## V3SiN (space group Cmcm)
r²SCAN results
resistivity × MFP, worst axis: 18.4 ×10⁻¹⁶ Ω m²

## TbCoGa (space group Pnma)
r²SCAN results
resistivity × MFP, worst axis: 64.7 ×10⁻¹⁶ Ω m²

## monoclinic Sc8Fe2Ga (space group C2/m)
r²SCAN results
resistivity × MFP, worst axis: 56.0 ×10⁻¹⁶ Ω m²

## Ca3AuAl3Sn2 (space group P-62m)
r²SCAN results
resistivity × MFP, worst axis: 51.0 ×10⁻¹⁶ Ω m²

## tetragonal Sc2Cu3Au (space group P4mm)
r²SCAN results
resistivity × MFP, worst axis: 22.4 ×10⁻¹⁶ Ω m²

## hexagonal Mg3Ag (space group P63/mmc)
r²SCAN results
resistivity × MFP, worst axis: 11.7 ×10⁻¹⁶ Ω m²

## V3P (space group I-4)
r²SCAN results
resistivity × MFP, worst axis: 27.0 ×10⁻¹⁶ Ω m²

## tetragonal Sc2Mg2Tc (space group I4/mmm)
r²SCAN results
resistivity × MFP, worst axis: 16.2 ×10⁻¹⁶ Ω m²

## hexagonal La3Mg3Pd2In (space group P-62m)
r²SCAN results
resistivity × MFP, worst axis: 36.9 ×10⁻¹⁶ Ω m²

## orthorhombic La2Ni3Al5 (space group Ibam)
r²SCAN results
resistivity × MFP, worst axis: 53.3 ×10⁻¹⁶ Ω m²
degree of transport spin polarisation: 1 %

## tetragonal YFe2Si2B (space group P4/mmm)
r²SCAN results
resistivity × MFP, worst axis: 23.2 ×10⁻¹⁶ Ω m²
degree of transport spin polarisation: 37 %

## orthorhombic ZrNb2Sn (space group Cmcm)
r²SCAN results
resistivity × MFP, worst axis: 25.8 ×10⁻¹⁶ Ω m²

## monoclinic TiW (space group P21/m)
r²SCAN results
resistivity × MFP, worst axis: 12.3 ×10⁻¹⁶ Ω m²

## tetragonal SrLaMg2 (space group P4/mmm)
r²SCAN results
resistivity × MFP, worst axis: 51.7 ×10⁻¹⁶ Ω m²

## hexagonal Y2Ni7Al12 (space group P-6)
r²SCAN results
resistivity × MFP, worst axis: 52.8 ×10⁻¹⁶ Ω m²

## trigonal Mg3Zn8Sn (space group P3m1)
r²SCAN results
resistivity × MFP, worst axis: 16.2 ×10⁻¹⁶ Ω m²

## hexagonal V4GaSiN2 (space group P-6m2)
r²SCAN results
resistivity × MFP, worst axis: 39.6 ×10⁻¹⁶ Ω m²

## IrZn3 (space group I4/mmm)
r²SCAN results
resistivity × MFP, worst axis: 17.5 ×10⁻¹⁶ Ω m²

## tetragonal Ce2USe4 (space group I-42d)
r2SCAN+rVV10 results
resistivity × MFP, worst axis: 89.6 ×10⁻¹⁶ Ω m²
degree of transport spin polarisation: 79 %

## orthorhombic Ca4Ni3Ga (space group Pmm2)
r²SCAN results
resistivity × MFP, worst axis: 89.2 ×10⁻¹⁶ Ω m²

## orthorhombic MoNi2Ir (space group Pnma)
r²SCAN results
resistivity × MFP, worst axis: 22.0 ×10⁻¹⁶ Ω m²

## orthorhombic Ca6CuAg2 (space group Immm)
r²SCAN results
resistivity × MFP, worst axis: 25.9 ×10⁻¹⁶ Ω m²

## tetragonal ordered LaNi2Sb0.5As1.5 (space group P-4m2)
r²SCAN results
resistivity × MFP, worst axis: 35.0 ×10⁻¹⁶ Ω m²

## Y6Sn5 (space group Ibam)
r²SCAN results
resistivity × MFP, worst axis: 52.1 ×10⁻¹⁶ Ω m²